First-principles data

reaction Cu(CH3N(CH3)CH2C(CH3)O)(dmap)* → Cu(dmap)* + CH3N(CH3)CH2C(CH3)O* on Al/Cu-terminated η2-CuAl(001) (axes b < c < a), dmap: 1-dimethylamino-2-propoxide by rev-vdW-DF2 (remark: this method missed its lab check; the saddle has no imaginary mode on a rigid slab) → activation energy (E<sub>a</sub>) relative to the adsorbed reactant state 0.81 eV
the reaction cyclo[C(CH2CH3)CH2CH2CH2CH]* → cyclo[C(CH2CH3)CH2CH2CHCH]* + H* on Co/Si-terminated CoSi2(110) by optB88-vdW//rev-vdW-DF2 (remark: the same calculation in rev-vdW-DF2 missed its lab check) → activation energy (E<sub>a</sub>) relative to the adsorbed reactant state 0.91 eV, apparent activation barrier, referenced to the gas-phase reactant -0.40 eV
CH<sub>3</sub>CHCH<sub>3</sub>(ads) → CH<sub>3</sub>CCH<sub>3</sub>(ads) + H(ads) on tetragonal MoSi<sub>2</sub>(110) (Mo/Si termination) by optB88-vdW//rev-vdW-DF2 (remark: the same calculation in rev-vdW-DF2 missed its lab check) → activation energy (E<sub>a</sub>) relative to the adsorbed reactant state 0.73 eV
formation of cyclo[C(CH<sub>2</sub>CH<sub>3</sub>)CH<sub>2</sub>CH<sub>2</sub>CH<sub>2</sub>CH<sub>2</sub>]* and H* from cyclo[CH(CH<sub>2</sub>CH<sub>3</sub>)CH<sub>2</sub>CH<sub>2</sub>CH<sub>2</sub>CH<sub>2</sub>]* on the RuAl(110) facet with Al/Ru termination by r2SCAN+rVV10//rev-vdW-DF2 (remark: the same calculation in rev-vdW-DF2 missed its lab check; the slab's lower magnetic state isn't used) → activation energy (E<sub>a</sub>) relative to the adsorbed reactant state 0.96 eV, apparent activation barrier, referenced to the gas-phase reactant -0.16 eV